First-principles data

At the PBEsol on r2SCAN+rVV10 geometries level, a substrate-free ZrO2 film with a thickness of 6 cation layers, cut parallel to the (111) plane of the polar Pca21 crystal (polar axis c, with 1 × (OH⁻ added on the positive face and H⁺ added on the negative face), doped with 1 Al for Zr and 1 interstitial H per 46 Å² cell, dopants in the middle layers) (remark: not checked against measurements) shows an energy of solution of aluminum from corundum and H2O, forming monoclinic ZrO2 of 0.894 eV per Al.